First-principles data

Within DFT (r2SCAN), CaPtIn3 (space group No. 107) is found to have an E_form of -0.6 eV per atom. Within DFT (r2SCAN), Sc4Co2PtZn (space group No. 166) is found to have an E_form of -0.6 eV per atom. HfTi3P (space group No. 62) was studied in DFT (r2SCAN), where its E_form equals -0.7 eV per atom. Within DFT (r2SCAN), HfTa2P (space group No. 63) is found to have an E_form of -0.8 eV per atom. Within r2SCAN+rVV10, Sn2P2O7 (space group P-1) is found to have an E_form of -2.1 eV per atom. Within DFT (r2SCAN), Ni3As2Se2 (space group No. 12) is found to have an E_form of -0.3 eV per atom. Within DFT (r2SCAN), CuPtAsS2 (space group Cmc21) is found to have an E_form of -0.5 eV per atom. Cs2CuCl5 (space group I4mm) was studied in r2SCAN+rVV10, where its E_form equals -1.5 eV per atom. Within DFT (r2SCAN), LiU2PuS4 (space group No. 10) is found to have an E_form of -1.8 eV per atom. Within DFT (r2SCAN), Sc2RhPt (space group No. 225) is found to have an E_form of -1.2 eV per atom. LaRh2O6 (space group No. 162) was studied in DFT (r2SCAN), where its E_form equals -1.6 eV per atom. Within r2SCAN+rVV10, Ba4CrAs4 (space group No. 137) is found to have an E_form of -1.1 eV per atom. Within DFT (r2SCAN), Ce5NiPb3 (space group P63/mcm) is found to have an E_form of -0.6 eV per atom. CuRh5S8 (space group No. 216) was studied in DFT (r2SCAN), where its E_form equals -0.6 eV per atom. ScIn8 (space group I4/mmm) was studied in DFT (r2SCAN), where its E_form equals -0.1 eV per atom. Ba2CeUO6 (space group I4/m) was studied in r2SCAN+U, where its E_form equals -3.5 eV per atom. As measured, UBr2Cl2 (phase not stated) has a formation enthalpy of -230.6 kcal/mol (298 K, relative to gaseous Br2 or I2, inferred from tabulated entropies). UBr2Cl2 (space group C2/m) was studied in r2SCAN+rVV10, where its E_form equals -1.9 eV per atom. LaCoGe (space group No. 62) was studied in DFT (r2SCAN), where its E_form equals -0.5 eV per atom. Within r2SCAN+U, Cs2Cu(CO3)2 (space group Fdd2) is found to have an E_form of -1.7 eV per atom. Ba5YTe6 (space group C2/m) was studied in r2SCAN+rVV10, where its E_form equals -2.0 eV per atom. LaAg(SeO4)2 (space group P-1) was studied in DFT (r2SCAN), where its E_form equals -1.4 eV per atom. YIn2GeTe4 (space group P2/m) was studied in r2SCAN+rVV10, where its E_form equals -0.6 eV per atom. Ba2HfRuO6 (space group No. 225) was studied in DFT (r2SCAN), where its E_form equals -2.8 eV per atom. KGdSiS4 (space group No. 4) was studied in r2SCAN+rVV10, where its E_form equals -1.6 eV per atom. RhPTe (space group No. 29) was studied in DFT (r2SCAN), where its E_form equals -0.6 eV per atom. Within r2SCAN+rVV10, BaLaAg2Sb2 (space group No. 164) is found to have an E_form of -0.9 eV per atom. Within r2SCAN+rVV10, CsPSeS2 (space group No. 71) is found to have an E_form of -0.8 eV per atom. Within r2SCAN+U+rVV10, NaTlFe2Br8 (space group No. 12) is found to have an E_form of -0.9 eV per atom. YAuGeTe3 (space group No. 63) was studied in r2SCAN+rVV10, where its E_form equals -0.6 eV per atom. magnesium metal (Mg) (space group No. 194) was studied in DFT (r2SCAN), where its E_form equals 0.0 eV per atom. RbC2N7O6 (space group No. 2) was studied in DFT (r2SCAN), where its E_form equals -0.1 eV per atom. K5Np2F12 (space group No. 2) was studied in r2SCAN+U, where its E_form equals -3.5 eV per atom.